{"compound": "orthorhombic In₅P₄As", "space_group": "No. 44", "method": "PET-OMAD-S (machine-learned potential)", "bulk elastic modulus [GPa]": 63}